acid-hydrolytic rupture of the Si–N linkage of Si(NH2)(OH)2-NHSiH3 (a molecular model of silicon nitride) by H3O⁺ in aqueous media, 3 further explicit waters, etchant at 1 mol/L, associative path
functional: ωB97M-V/C-PCM//B3LYP-D4
remark: this method missed its lab check; the change with temperature is unreliable; ωB97M-V's Si-N barriers are far below those from measured etch rates
lg(k/s⁻¹) per bond from Eyring theory at 80 °C and c(etchant) = 1 mol/L: 8.3
lg(k/s⁻¹) per bond from Eyring theory at 160 °C and c(etchant) = 1 mol/L: 8.3

the aqueous cleavage of the Si-O bond of Si(OH)-O at a corner of the cube Si8O12, whose other corners bear H (a cluster model of SiO2) by water, 3 further explicit waters, in pure water, associative path
functional: PBE0-D3(BJ)/SMD//B3LYP-D4
remark: this method missed its lab check; the change with temperature is unreliable
lg(k/s⁻¹) per bond from Eyring theory in pure H2O at 80 °C: -3.1
lg(k/s⁻¹) per bond from Eyring theory in pure H2O at 160 °C: -1.9

aqueous cleavage of the Al-O bond of [C2H8AlO8]⁺ (SMILES O=C1[O][Al+:1](<-[OH2])(<-[OH2])(<-[OH2])(<-[OH2:2])[O]C1=O, between its mapped atoms) by water, 3 further explicit waters, in pure water, water exchange
functional: DLPNO-CCSD(T)/CBS//B3LYP-D4 plus ωB97M-V/SMD solvation
remark: this method missed its lab check; the change with temperature is unreliable; ωB97M-V's barriers on metals are below measured ones
lg(k/s⁻¹) per bond from Eyring theory in pure H2O at 80 °C: 7.4
lg(k/s⁻¹) per bond from Eyring theory in pure H2O at 160 °C: 6.9

H3PO4-mediated Ga–O bond scission in the Ga2O3 model cluster Ga(OH)F(H2O)-OGa(OH)2(H2O) in water, 3 further explicit waters, etchant at 1 mol/L, a path on which the metal first binds the new group
functional: r2SCAN-D4/SMD//B3LYP-D4
remark: this method missed its lab check; the change with temperature is unreliable; the metal has fewer neighbors than in many solids, so may react far more easily than its film; the metal may hold too few waters; ωB97M-V's barriers on metals are below measured ones; forms with a further bridge, which can be much lower, were left out
lg(k/s⁻¹) per bond from Eyring theory at 80 °C and c(etchant) = 1 mol/L: 5.9
lg(k/s⁻¹) per bond from Eyring theory at 160 °C and c(etchant) = 1 mol/L: 7.2

H3PO4-mediated Y–O bond scission in the Y2O3 model cluster Y(OH)2(H2O)-OY(OH)2(H2O) in water, 3 further explicit waters, etchant at 1 mol/L, a path on which the metal first binds the new group
functional: r2SCAN-D4/SMD//B3LYP-D4
remark: this method missed its lab check; the change with temperature is unreliable; the metal has fewer neighbors than in many solids, so may react far more easily than its film; the metal may hold too few waters; ωB97M-V's barriers on metals are below measured ones; forms with a further bridge, which can be much lower, were left out
lg(k/s⁻¹) per bond from Eyring theory at 80 °C and c(etchant) = 1 mol/L: 5.9
lg(k/s⁻¹) per bond from Eyring theory at 160 °C and c(etchant) = 1 mol/L: 7.1

NH3-assisted Si(NH2)3-N(SiH3)2 + H2O reaction (aqueous Si–N cleavage, silicon nitride cluster model), 3 further explicit waters, etchant at 1 mol/L, associative path
functional: ωB97M-V/C-PCM//B3LYP-D4
remark: this method missed its lab check; the change with temperature is unreliable; ωB97M-V's Si-N barriers are far below those from measured etch rates
lg(k/s⁻¹) per bond from Eyring theory at 80 °C and c(etchant) = 1 mol/L: -2.0

reaction of the HF2⁻ anion with Si(CH3)(NH2)2–NHSiH3 (model compound for SiCN) that cleaves the Si–N linkage in water, 3 further explicit waters, etchant at 1 mol/L, associative path
functional: r2SCAN-D4/SMD//B3LYP-D4
remark: this method missed its lab check; the change with temperature is unreliable; probably overstates the barrier, as another protonated group would leave first; ωB97M-V's Si-N barriers are far below those from measured etch rates
lg(k/s⁻¹) per bond from Eyring theory at 80 °C and c(etchant) = 1 mol/L: 2.3

aqueous oxidation of the Si-H bond of Si(SiH3)3-H (a cluster model of silicon) by H2O2 with F⁻, 3 further explicit waters, etchant at 1 mol/L, its parts already together, multistep oxidation
functional: PBE0-D3(BJ)/SMD//B3LYP-D4
remark: this method missed its lab check; the change with temperature is unreliable
log10 of the reaction rate per bond in 1/s from the Eyring equation at 80 °C with the preassociated etchant complex at 1 M: -5.3

hydrolytic cleavage of the germanium–oxygen bond of the GeO2 model compound GeCl3-OGeH3 by H3O⁺ in aqueous acid, 3 further explicit waters, etchant at 1 mol/L, associative path
functional: ωB97M-V/C-PCM//B3LYP-D4
remark: this method missed its lab check; the change with temperature is unreliable
lg(k/s⁻¹) per bond from Eyring theory at 80 °C and c(etchant) = 1 mol/L: -0.6
lg(k/s⁻¹) per bond from Eyring theory at 160 °C and c(etchant) = 1 mol/L: 0.0

aqueous cleavage of the Si-Si bond of Si(BH3⁻)(SiH3)(OH)-SiH3 (a cluster model of silicon with boron) by F⁻, 3 further explicit waters, etchant at 1 mol/L, direct path with no adduct
functional: r2SCAN-D4/SMD//B3LYP-D4
remark: this method missed its lab check; the change with temperature is unreliable; continuum solvation is poor at so high a charge
lg(k/s⁻¹) per bond from Eyring theory at 80 °C and c(etchant) = 1 mol/L: -1.4

reaction of the HF2⁻ anion with GeH2(SiH3)–OH (model compound for SiGe) that cleaves the Ge–O linkage in water, 3 further explicit waters, etchant at 1 mol/L, associative path
functional: DLPNO-CCSD(T)/CBS//B3LYP-D4 plus ωB97M-V/SMD solvation
remark: this method missed its lab check; the change with temperature is unreliable
lg(k/s⁻¹) per bond from Eyring theory at 80 °C and c(etchant) = 1 mol/L: 1.7

hydrolysis of the B–O bond in the B2O3 cluster model B(OH)2-OB(OH)2 by H2O in aqueous solution, 3 further explicit waters, in pure water, associative path
functional: LC-ωPBE-D3(BJ)/SMD//B3LYP-D4
remark: this method missed its lab check; the change with temperature is unreliable
lg(k/s⁻¹) per bond from Eyring theory in pure H2O at 80 °C: 4.3
lg(k/s⁻¹) per bond from Eyring theory in pure H2O at 160 °C: 4.4

the aqueous cleavage of the W-O bond of WO2(OH)-OWO2OH (a cluster model of WO3) by HF, 3 further explicit waters, etchant at 1 mol/L, a path on which the metal first binds the new group
functional: LC-ωPBE-D3(BJ)/SMD//B3LYP-D4
remark: this method missed its lab check; the change with temperature is unreliable; the metal has fewer neighbors than in many solids, so may react far more easily than its film; the metal may hold too few waters; ωB97M-V's barriers on metals are below measured ones; forms with a further bridge, which can be much lower, were left out
lg(k/s⁻¹) per bond from Eyring theory at 80 °C and c(etchant) = 1 mol/L: 6.0

the aqueous cleavage of the Si-Si bond of SiH2F-SiH3 (a cluster model of silicon) by F⁻, 3 further explicit waters, etchant at 1 mol/L, associative path
functional: r2SCAN-D4/SMD//B3LYP-D4
remark: this method missed its lab check; the change with temperature is unreliable; rough, as its top isn't a saddle
lg(k/s⁻¹) per bond from Eyring theory at 80 °C and c(etchant) = 1 mol/L: 1.3

aqueous cleavage of the B-O bond of [B(OH)F2-OSiH3]⁻ (a cluster model of borosilicate glass) by HF, 3 further explicit waters, etchant at 1 mol/L, dissociative path
functional: DLPNO-CCSD(T)/CBS//B3LYP-D4 plus ωB97M-V/SMD solvation
remark: this method missed its lab check; the change with temperature is unreliable; rough, as its top isn't a saddle
lg(k/s⁻¹) per bond from Eyring theory at 80 °C and c(etchant) = 1 mol/L: 0.5

the aqueous cleavage of the Ge-Si bond of GeH(GeH3)(SiH3)-SiH3 (a cluster model of SiGe) by water, 3 further explicit waters, in pure water, direct path with no adduct
functional: ωB97M-V/C-PCM//B3LYP-D4
remark: this method missed its lab check; the change with temperature is unreliable; ωB97M-V's barriers for Ge and SiGe are far above those from measured etch rates
lg(k/s⁻¹) per bond from Eyring theory in pure H2O at 80 °C: -19.4
lg(k/s⁻¹) per bond from Eyring theory in pure H2O at 160 °C: -14.7

hydrolysis of the Ge–Si bond in the SiGe cluster model GeH2(SiH3)-SiH3 by H2O in aqueous solution, 3 further explicit waters, in pure water, direct path with no adduct
functional: ωB97M-V/C-PCM//B3LYP-D4
remark: this method missed its lab check; the change with temperature is unreliable; ωB97M-V's barriers for Ge and SiGe are far above those from measured etch rates
lg(k/s⁻¹) per bond from Eyring theory in pure H2O at 80 °C: -18.5
lg(k/s⁻¹) per bond from Eyring theory in pure H2O at 160 °C: -13.9

hydrolytic cleavage of the gallium–arsenic bond of the GaAs model compound Ga(OH)2(H2O)-AsH2 by H3O⁺ in aqueous acid, 2 further explicit waters, etchant at 1 mol/L, hydrolysis
functional: r2SCAN-D4/SMD//B3LYP-D4
remark: this method missed its lab check; the change with temperature is unreliable; the metal has fewer neighbors than in many solids, so may react far more easily than its film; the metal may hold too few waters; ωB97M-V's barriers on metals are below measured ones
lg(k/s⁻¹) per bond from Eyring theory at 80 °C and c(etchant) = 1 mol/L: 3.9
lg(k/s⁻¹) per bond from Eyring theory at 160 °C and c(etchant) = 1 mol/L: 5.6

aqueous oxidation of the Si-Si bond of SiH2(OH)-Si(SiH3)(GeH3)2 (a cluster model of SiGe) by peracetic acid, 3 further explicit waters, etchant at 1 mol/L, multistep oxidation
functional: LC-ωPBE-D3(BJ)/SMD//B3LYP-D4
remark: this method missed its lab check; the change with temperature is unreliable
lg(k/s⁻¹) per bond from Eyring theory at 80 °C and c(etchant) = 1 mol/L: -3.2

rupture of the B–O bond of B(OH)2-OSi(OH)3 (a molecular model of borosilicate glass) by the NH2O⁻ anion in water, 3 further explicit waters, etchant at 1 mol/L, associative path
functional: ωB97M-V/C-PCM//B3LYP-D4
remark: this method missed its lab check; the change with temperature is unreliable
lg(k/s⁻¹) per bond from Eyring theory at 80 °C and c(etchant) = 1 mol/L: 5.7

aqueous cleavage of the Si-O bond of Si(OH)3-OAl(OH)3⁻ (a cluster model of a silicate of Al) by HF with H3O⁺, 3 further explicit waters, etchant at 1 mol/L, its parts already together, associative path
functional: PBE0-D3(BJ)/SMD//B3LYP-D4
remark: this method missed its lab check; the change with temperature is unreliable; the metal has fewer neighbors than in many solids, so may react far more easily than its film; the metal may hold too few waters; forms with a further bridge, which can be much lower, were left out
log10 of the reaction rate per bond in 1/s from the Eyring equation at 80 °C with the preassociated etchant complex at 1 M: 3.6

the aqueous cleavage of the Ge-Ge bond of GeH2(GeH3)-GeH3 (a cluster model of germanium) by water (helped by F⁻), 3 further explicit waters, etchant at 1 mol/L, direct path with no adduct
functional: ωB97M-V/C-PCM//B3LYP-D4
remark: this method missed its lab check; the change with temperature is unreliable; ωB97M-V's barriers for Ge and SiGe are far above those from measured etch rates
lg(k/s⁻¹) per bond from Eyring theory at 80 °C and c(etchant) = 1 mol/L: -11.4

Si–N bond cleavage in the silicon oxynitride cluster model Si(NHSiH3)(OSiH3)(OH)-NHSiH3 by HF in aqueous solution, 3 further explicit waters, etchant at 1 mol/L, associative path
functional: LC-ωPBE-D3(BJ)/SMD//B3LYP-D4
remark: this method missed its lab check; the change with temperature is unreliable; ωB97M-V's Si-N barriers are far below those from measured etch rates
lg(k/s⁻¹) per bond from Eyring theory at 80 °C and c(etchant) = 1 mol/L: 3.6

the aqueous cleavage of the Y-O bond of YF2(H2O)-OY(OH)2(H2O) (a cluster model of Y2O3) by HF, 3 further explicit waters, etchant at 1 mol/L, a path on which the metal first binds the new group
functional: ωB97M-V/C-PCM//B3LYP-D4
remark: this method missed its lab check; the change with temperature is unreliable; the metal has fewer neighbors than in many solids, so may react far more easily than its film; the metal may hold too few waters; ωB97M-V's barriers on metals are below measured ones; forms with a further bridge, which can be much lower, were left out
lg(k/s⁻¹) per bond from Eyring theory at 80 °C and c(etchant) = 1 mol/L: 0.9